Calculated properties

* 15R-SiC, shear strain of +1.5% between the [11-20] and [1-100] directions: Tersoff (force field) total energy per atom referenced to zero strain 1.514 meV per atom, shearing stress 3.206 GPa
* As2SSe2 (R-3m), +1.2% uniaxial strain along [11-20]: PET-OMat-S+D3(BJ) (machine-learned potential) total energy per atom referenced to zero strain 0.783 meV per atom, uniaxial stress (tension positive) 0.972 GPa
* Co2Ag3Cu3 (Amm2), shear strain of +1.5% between the [010] and [001] directions: MACE-MPA-0 (machine-learned potential) total energy per atom referenced to zero strain 0.634 meV per atom, shearing stress 0.959 GPa
* C14H18Au2Cl4N2 (C2/m), -0.75% (001) biaxial strain: PET-OMat-S+D3(BJ) (machine-learned potential) total energy per atom referenced to zero strain 0.133 meV per atom, average in-plane stress (tensile positive) -0.287 GPa
* CoNi5 (P-62m), +2% biaxial strain in the (0001) plane: CHGNet 0.3.0 (machine-learned potential) total energy per atom referenced to zero strain 8.277 meV per atom, average in-plane stress (tensile positive) 5.665 GPa
* In2GaBNP3 (P1), +2% (010) biaxial strain: SevenNet-0+D3(BJ) (machine-learned potential) total energy per atom referenced to zero strain 4.899 meV per atom, average in-plane stress (tensile positive) 2.267 GPa
* Ba4SnGe3O12 (P1), +2% biaxial strain in the (001) plane, other dimensions held: r²SCAN (remark: doubtful: two programs disagree under PBEsol) total energy per atom referenced to zero strain 4.734 meV per atom
* Rh3Co (Pm-3m), under uniaxial strain of +1.5% in the [110] direction, other dimensions fixed: SevenNet-l3i5 (machine-learned potential) total energy per atom referenced to zero strain 3.699 meV per atom, uniaxial stress (tension positive) 5.738 GPa
* triclinic CaGe2O5, +2% (010) biaxial strain: PBEsol total energy per atom referenced to zero strain 7.358 meV per atom, average in-plane stress (tensile positive) 5.132 GPa
* Ruddlesden–Popper K2SrTa2O7, -3% [110] uniaxial strain: PET-MAD-S 1.6 (machine-learned potential) total energy per atom referenced to zero strain 8.385 meV per atom, uniaxial stress (tension positive) -6.247 GPa
* Sn6GeSi5 (P3m1), -1.5% biaxial strain in the (11-20) plane: PBEsol total energy per atom referenced to zero strain 3.624 meV per atom, average in-plane stress (tensile positive) -1.475 GPa
* hcp Ru, +0.75% [11-20] uniaxial strain: GFN1-xTB (tight binding) total energy per atom referenced to zero strain 1.004 meV per atom, uniaxial stress (tension positive) 2.624 GPa
* Ta3Ti2W3 (Immm), +1.6% [001] uniaxial strain: EAM (force field) total energy per atom referenced to zero strain 3.148 meV per atom, uniaxial stress (tension positive) 3.702 GPa
* Ga5As2Sb3 (I-4m2), +2.4% uniaxial strain along [110], other dimensions held: PBEsol total energy per atom referenced to zero strain 3.856 meV per atom, uniaxial stress (tension positive) 2.103 GPa
* ordered AgAlS1.5Te0.5 (C2), +0.8% [001] uniaxial strain: MS-PBEl total energy per atom referenced to zero strain 0.241 meV per atom, uniaxial stress (tension positive) 0.282 GPa
* COTe (R3m), -1% uniaxial strain along [11-20]: optB88-vdW total energy per atom referenced to zero strain 0.083 meV per atom, uniaxial stress (tension positive) -0.100 GPa